Computed values

NiAs-type TiS, (10-10) surface plane, thickness t = 8.5 Å by PBE -> mean distance to the nearest neighbour 2.400 Å, distance between the film's outermost nuclei 7.543 Å, shortest distance between two atoms 2.338 Å
FeOF [Pmn21], neutral O vacancy, 24-atom cell by r²SCAN -> net spin moment of the cell 0.023 μB, largest spin moment on one atom 3.928 μB
fluorite-type NiSi2 by AM05 (remark: doubtful) -> density of states within about 0.4 eV of the Fermi level 0.325 states/eV per atom
In1 N2 Sc1 [#166], neutral Sc antisite on the In site, relative to the pure elements, supercell of 28 atoms by r²SCAN (remark: doubtful: it includes the strain energy of another functional's geometry) -> formation energy -4.43 eV
Sc4InAl2N7 [Cm] by PBE -> electron effective mass 0.47 electron masses
O3 Ru1 Sr1 [#63] by PBE -> density of states within about 0.4 eV of the Fermi level 0.690 states/eV per atom
monoclinic NbTe2 [C2/m] by MACE-MPA-0 (machine-learned potential) -> formation energy -0.51 eV per atom
Ga1 In1 S2 [#186] by SevenNet-0+D3(BJ) (machine-learned potential) -> lowest optical phonon at the zone centre (negative if imaginary) 17.40 cm⁻¹